{"compound": "clean copper (111) versus OH-terminated amorphous SiO2 (4.1 OH/nm²)", "system": "initial uptake of (cyclopentadienyl)tris(dimethylamido)hafnium after the inhibitor trimethoxy(phenyl)silane (100 Pa; a full layer wherever it stays), precursor at 10 Pa", "method": "transition-state theory on r²SCAN+rVV10 (no better than guessing on published processes)", "remark": "this method missed its lab check on sticking probabilities; first steps on ideal surfaces, not a film's selectivity; one patch of a glass that a learned potential made; the slab has a lower form; this approach missed its lab check on selectivity; uptake on Cu(111) may be too high", "log10 of the uptake rate on Cu(111) over that on SiO2 (150 °C)": 0.0, "log10 of the uptake rate on Cu(111) over that on SiO2 (250 °C)": -0.1, "log10 of the uptake rate on Cu(111) over that on SiO2 (350 °C)": -0.8}